Calculated properties

HSE predicts that one H sitting in an O vacancy of amorphous Ga-Zn oxide having Ga:Zn = 1:2 (remark: a learned potential made the glass; not checked against measurements) has a standard deviation over sites of the reaction energy per H of filling the vacancy from H2 gas (charge 0 when empty and +1 when filled, Fermi level at the conduction band minimum) of 0.27 eV and a standard deviation over sites of the reaction energy per H of filling the vacancy from H2 gas (charge +2 when empty and +1 when filled, Fermi level at the conduction band minimum) of 0.38 eV.
HSE06 (relaxed in HSE06) predicts that an O vacancy holding two H in amorphous InGaZnO₄ (remark: a learned potential made the glass; not checked against measurements) has a standard deviation over sites of the reaction energy per H of filling the vacancy from H2 gas (charge 0 when empty and 0 when filled, Fermi level at the conduction band minimum) of 0.17 eV and a standard deviation over sites of the reaction energy per H of filling the vacancy from H2 gas (charge +2 when empty and 0 when filled, Fermi level at the conduction band minimum) of 0.23 eV.
HISS gives the V_O-2H complex in a-InGaZnO with In:Ga:Zn = 3:1:2 (remark: a learned potential made the glass; not checked against measurements) a standard deviation over sites of the reaction energy per H of filling the vacancy from H2 gas (charge 0 when empty and 0 when filled, Fermi level at the conduction band minimum) of 0.32 eV and a standard deviation over sites of the reaction energy per H of filling the vacancy from H2 gas (charge +2 when empty and 0 when filled, Fermi level at the conduction band minimum) of 0.28 eV.
HISS predicts that an O vacancy holding two H in amorphous In-Ga-Zn oxide (In:Ga:Zn = 4:2:3) (remark: a learned potential made the glass; not checked against measurements) has a standard deviation over sites of the reaction energy per H of filling the vacancy from H2 gas (charge 0 when empty and 0 when filled, Fermi level at the conduction band minimum) of 0.17 eV and a standard deviation over sites of the reaction energy per H of filling the vacancy from H2 gas (charge +2 when empty and 0 when filled, Fermi level at the conduction band minimum) of 0.24 eV.
r²SCAN gives one H sitting in an O vacancy of amorphous In-Ga oxide having In:Ga = 1:2 (remark: a learned potential made the glass; not checked against measurements) a standard deviation over sites of the reaction energy per H of filling the vacancy from H2 gas (charge 0 when empty and +1 when filled, Fermi level at the conduction band minimum) of 0.35 eV and a standard deviation over sites of the reaction energy per H of filling the vacancy from H2 gas (charge +2 when empty and +1 when filled, Fermi level at the conduction band minimum) of 0.62 eV.
r²SCAN predicts that an O vacancy holding two H in amorphous In-Zn oxide (In:Zn = 1:2) (remark: a learned potential made the glass; not checked against measurements) has a standard deviation over sites of the reaction energy per H of filling the vacancy from H2 gas (charge 0 when empty and 0 when filled, Fermi level at the conduction band minimum) of 0.05 eV and a standard deviation over sites of the reaction energy per H of filling the vacancy from H2 gas (charge +2 when empty and 0 when filled, Fermi level at the conduction band minimum) of 0.60 eV.
HISS gives H_O (one H on an O site) in amorphous In-Ga-Zn oxide with In:Ga:Zn = 2:3:1 (remark: a learned potential made the glass; not checked against measurements) a standard deviation over sites of the reaction energy per H of filling the vacancy from H2 gas (charge 0 when empty and +1 when filled, Fermi level at the conduction band minimum) of 0.46 eV and a standard deviation over sites of the reaction energy per H of filling the vacancy from H2 gas (charge +2 when empty and +1 when filled, Fermi level at the conduction band minimum) of 0.63 eV.
r²SCAN predicts that one H sitting in an O vacancy of amorphous Ga-Zn oxide having Ga:Zn = 1:1 (remark: a learned potential made the glass; not checked against measurements) has a standard deviation over sites of the reaction energy per H of filling the vacancy from H2 gas (charge 0 when empty and +1 when filled, Fermi level at the conduction band minimum) of 0.27 eV and a standard deviation over sites of the reaction energy per H of filling the vacancy from H2 gas (charge +2 when empty and +1 when filled, Fermi level at the conduction band minimum) of 0.53 eV.
DD-PBE0 gives H_O (one H on an O site) in amorphous In-Ga-Zn oxide with In:Ga:Zn = 10:1:1 (remark: a learned potential made the glass; not checked against measurements) a standard deviation over sites of the reaction energy per H of filling the vacancy from H2 gas (charge 0 when empty and +1 when filled, Fermi level at the conduction band minimum) of 0.35 eV and a standard deviation over sites of the reaction energy per H of filling the vacancy from H2 gas (charge +2 when empty and +1 when filled, Fermi level at the conduction band minimum) of 0.35 eV.
HSE06 (relaxed in HSE06) predicts that H_O (one H on an O site) in amorphous In-Ga-Zn oxide with In:Ga:Zn = 3:1:1 (remark: a learned potential made the glass; not checked against measurements) has a standard deviation over sites of the reaction energy per H of filling the vacancy from H2 gas (charge 0 when empty and +1 when filled, Fermi level at the conduction band minimum) of 0.42 eV and a standard deviation over sites of the reaction energy per H of filling the vacancy from H2 gas (charge +2 when empty and +1 when filled, Fermi level at the conduction band minimum) of 0.43 eV.
HSE06 (relaxed in HSE06) gives an O vacancy holding two H in amorphous In-Ga-Zn oxide (In:Ga:Zn = 1:2:1) (remark: a learned potential made the glass; not checked against measurements) a standard deviation over sites of the reaction energy per H of filling the vacancy from H2 gas (charge 0 when empty and 0 when filled, Fermi level at the conduction band minimum) of 0.13 eV and a standard deviation over sites of the reaction energy per H of filling the vacancy from H2 gas (charge +2 when empty and 0 when filled, Fermi level at the conduction band minimum) of 0.27 eV.
HSE gives two H at a single O vacancy site in amorphous In Ga oxide with In and Ga in the atomic ratio 1:5 (remark: a learned potential made the glass; not checked against measurements) a standard deviation over sites of the reaction energy per H of filling the vacancy from H2 gas (charge 0 when empty and 0 when filled, Fermi level at the conduction band minimum) of 0.09 eV and a standard deviation over sites of the reaction energy per H of filling the vacancy from H2 gas (charge +2 when empty and 0 when filled, Fermi level at the conduction band minimum) of 0.42 eV.
DD-PBE0 gives two H at a single O vacancy site in amorphous Ga Zn oxide with Ga and Zn in the atomic ratio 1:5 (remark: a learned potential made the glass; not checked against measurements) a standard deviation over sites of the reaction energy per H of filling the vacancy from H2 gas (charge 0 when empty and 0 when filled, Fermi level at the conduction band minimum) of 0.30 eV and a standard deviation over sites of the reaction energy per H of filling the vacancy from H2 gas (charge +2 when empty and 0 when filled, Fermi level at the conduction band minimum) of 0.39 eV.
HSE predicts that one H sitting in an O vacancy of amorphous Ga-Zn oxide having Ga:Zn = 5:1 (remark: a learned potential made the glass; not checked against measurements) has a standard deviation over sites of the reaction energy per H of filling the vacancy from H2 gas (charge 0 when empty and +1 when filled, Fermi level at the conduction band minimum) of 0.46 eV and a standard deviation over sites of the reaction energy per H of filling the vacancy from H2 gas (charge +2 when empty and +1 when filled, Fermi level at the conduction band minimum) of 0.62 eV.
DD-PBE0 predicts that one H trapped in an O vacancy in amorphous Ga₂O₃ (remark: a learned potential made the glass; not checked against measurements) has a standard deviation over sites of the reaction energy per H of filling the vacancy from H2 gas (charge 0 when empty and +1 when filled, Fermi level at the conduction band minimum) of 0.35 eV and a standard deviation over sites of the reaction energy per H of filling the vacancy from H2 gas (charge +2 when empty and +1 when filled, Fermi level at the conduction band minimum) of 0.49 eV.
DD-PBE0 gives two H at a single O vacancy site in amorphous In Zn oxide with In and Zn in the atomic ratio 5:1 (remark: a learned potential made the glass; not checked against measurements) a standard deviation over sites of the reaction energy per H of filling the vacancy from H2 gas (charge +2 when empty and 0 when filled, Fermi level at the conduction band minimum) of 0.24 eV and a standard deviation over sites of the reaction energy per H of filling the vacancy from H2 gas (charge 0 when empty and 0 when filled, Fermi level at the conduction band minimum) of 0.55 eV.